Formula, Symmetry, Method, Remark, Result
NPdZr₆, "P1̄, no. 2", r²SCAN, -, NN Zr–N separation 2.20 Å; NN Zr–Pd separation 2.67 Å
MgCrRh14, P4/mmm, r²SCAN, -, ΔHf -0.09 eV/atom
In₈RhY₂, "P4/mmm, no. 123", r²SCAN, -, second-order elastic constant C11 125 GPa; second-order elastic constant C12 41.7 GPa; second-order elastic constant C13 46.1 GPa; second-order elastic constant C33 119 GPa; second-order elastic constant C44 32.9 GPa; second-order elastic constant C66 32.9 GPa
Pd₁₂Si₆Sr, "R3̄m, no. 166", r²SCAN, -, NN Pd–Si separation 2.40 Å; NN Sr–Pd separation 3.45 Å
AlMg₃₀NiO₃₂, "P4/mmm, no. 123", r²SCAN+U, -, mean Bader basin volume V_Bader of Mg 4.5 Å3; mean Bader basin volume V_Bader of Ni 10.9 Å3; mean Bader basin volume V_Bader of Al 3.2 Å3; mean Bader basin volume V_Bader of O 13.9 Å3
Ni₂Sb₃Te, "Pm, no. 6", r²SCAN, -, mean atoms-in-molecules (AIM) charge on Ni -0.19 e; mean atoms-in-molecules (AIM) charge on Sb 0.18 e; mean atoms-in-molecules (AIM) charge on Te -0.16 e
Hg₂NpO₄, "P1̄, no. 2", r²SCAN+rVV10, -, mean Bader basin volume V_Bader of Hg 22.3 Å3; mean Bader basin volume V_Bader of Np 14.8 Å3; mean Bader basin volume V_Bader of O 14.0 Å3
Pd7CuAg4, P-3m1, r²SCAN, -, imaginary part of the dielectric constant due to interband transitions at 3 eV 9.6; imaginary part of the dielectric constant due to interband transitions at 5 eV 4.9
Cu₃I₂O₆Te₂, "C2/m, no. 12", HSE06, -, computed minimum direct band gap 2.72 eV; computed Eg (with SOC) 2.52 eV
In₂Ni₄ScZr, "P6̄m2, no. 187", r²SCAN, -, real part ε1 of the complex permittivity for 633 nm light 1.5; imaginary part of the relative permittivity at 633 nm 11
DyPtGe2, Immm, r²SCAN, -, mean atoms-in-molecules (AIM) charge on Dy 1.66 e; mean atoms-in-molecules (AIM) charge on Pt -1.36 e; mean atoms-in-molecules (AIM) charge on Ge -0.15 e
Pd5Pt4, I4/mmm, r²SCAN, elastically unstable, second-order elastic constant C11 201 GPa; second-order elastic constant C12 232 GPa; second-order elastic constant C13 182 GPa; second-order elastic constant C33 353 GPa; second-order elastic constant C44 84.0 GPa; second-order elastic constant C66 131 GPa
CaNi2P2, P4/nmm, r²SCAN, -, spectral width of the indefinite-permittivity range 0.00 eV; average interband contribution to Im(ε) in the 800–2500 nm range 30
Fe₃Pd₁₂Pt, "P4/mmm, no. 123", r²SCAN with spin–orbit coupling, -, orbital magnetic moment of platinum with spins along c 0.086 Bohr magnetons; μ_orb of Pt (spins ∥ [110]) 0.101 Bohr magnetons
LiCm₂RuO₆, "P2₁/c, no. 14", r²SCAN, -, V/N 11.8 Å³/atom
Ir₂MgSr₂, "Immm, no. 71", r²SCAN, -, resistivity–mean free path product along the worst axis 34.7 ×10⁻¹⁶ Ω m²; transport spin polarization Pt 6 %
CdO₄TiZn, "Cmcm, no. 63", r²SCAN, -, electron effective mass along [001] 0.56 mₑ; electron m* (∥ a) 0.65 mₑ; me*[010] 0.71 mₑ
CsY2InS4, P-6m2, r²SCAN+rVV10, -, valence-band hole effective mass within the ab plane 1.8 mₑ; hole mass parallel to the c-axis 0.58 mₑ
O₃U, "Pm3̄m, no. 221", r²SCAN, -, energy offset between the first and second valence bands 0.00 eV
AsSc₄Se₃, "I4/mmm, no. 139", r²SCAN, -, electric field gradient (EFG) Vzz at arsenic nuclei -3.80 ×10²¹ V/m²; electric field gradient asymmetry η at the arsenic nucleus 0.00; magnitude of the As quadrupole coupling constant 28.6 MHz; As NQR frequency ν_NQR (highest line) 14.3 MHz
Sc2NbGe2, P4/mbm, r²SCAN, -, NN Ge–Ge separation 2.60 Å; NN Sc–Ge separation 2.73 Å; NN Nb–Ge separation 2.74 Å
SnV₅, "Cmmm, no. 65", r²SCAN with spin–orbit coupling, -, magnetocrystalline anisotropy constant 0.055 MJ/m³; magnetic anisotropy energy (MAE) 0.010 meV per magnetic atom
Cl₅KMnSn, "C2/c, no. 15", r²SCAN+U+rVV10, -, net spin moment 0.00 μB per atom
ScPt9Al2, P4/mmm, r²SCAN, -, electric field gradient (EFG) Vzz at scandium nuclei 0.08 ×10²¹ V/m²; electric field gradient asymmetry η at the scandium nucleus 0.00; magnitude of the Sc quadrupole coupling constant 0.414 MHz; Sc NQR frequency ν_NQR (highest line) 0.089 MHz; electric field gradient (EFG) Vzz at aluminum nuclei -0.07 ×10²¹ V/m²; electric field gradient asymmetry η at the aluminum nucleus 0.00
AuGdOSe, "Cmme, no. 67", r²SCAN, -, modulus of the Gd atomic spin moment with SO coupling 6.83 Bohr magnetons
Zr6P2S, C2/m, r²SCAN, -, Zr 4d orbital occupancy per atom 3.1; DOS-weighted average of E − EF over occupied Zr 4d states -1.97 eV; P 3p orbital occupancy per atom 3.7; DOS-weighted average of E − EF over occupied P 3p states -4.04 eV; S 3p orbital occupancy per atom 4.4; DOS-weighted average of E − EF over occupied S 3p states -6.02 eV
BaGa₄Te₇, "Pmn2₁, no. 31", r²SCAN+rVV10, -, electron m* (∥ a) 0.15 mₑ; electron effective mass along [001] 1.7 mₑ; me*[010] 2.9 mₑ
Al₁₁CuY, "C2/m, no. 12", r²SCAN, -, electric field gradient (EFG) Vzz at yttrium nuclei 1.47 ×10²¹ V/m²; electric field gradient asymmetry η at the yttrium nucleus 0.74; electric field gradient (EFG) Vzz at copper nuclei -0.47 ×10²¹ V/m²; electric field gradient asymmetry η at the copper nucleus 0.11; magnitude of the Cu quadrupole coupling constant 2.51 MHz; Cu NQR frequency ν_NQR (highest line) 1.26 MHz
BaRh₅Sb₂, "Immm, no. 71", r²SCAN, -, imaginary part of the dielectric constant due to interband transitions at 3 eV 10; imaginary part of the dielectric constant due to interband transitions at 5 eV 5.1
In₅Y₆Zn, "Cmmm, no. 65", r²SCAN, -, N(EF) 0.47 per eV per atom
Al₈DyFe₄, "I4/mmm, no. 139", r²SCAN, -, imaginary part of the dielectric constant due to interband transitions at 0.5 eV 56; imaginary part of the dielectric constant due to interband transitions at 0.75 eV 37; imaginary part of the dielectric constant due to interband transitions at 1 eV 32; imaginary part of the dielectric constant due to interband transitions at 1.25 eV 28; imaginary part of the dielectric constant due to interband transitions at 1.5 eV 22; imaginary part of the dielectric constant due to interband transitions at 2 eV 17
CuPdSe₃, "P2₁/m, no. 11", r²SCAN, -, Cu 3d projected DOS at the Fermi level (states/eV per Cu atom) 0.30; Pd 4d projected DOS at the Fermi level (states/eV per Pd atom) 0.24; Se 4p projected DOS at the Fermi level (states/eV per Se atom) 0.41